- gas-phase abstraction Ti(CH3CH(CH3)O)4 + CH3 → Ti(CH3CH(CH2)O)(CH3CH(CH3)O)3 + CH4: ωB97X-D3(BJ) first reactant's reacting C–H bond length 1.10 Å, Mayer bond order in reactant 1 of the C–H bond involved in the reaction 0.96, Ti Hirshfeld charge (first reactant) 0.60 e, first-reactant Hirshfeld net charge on the reacting C -0.12 e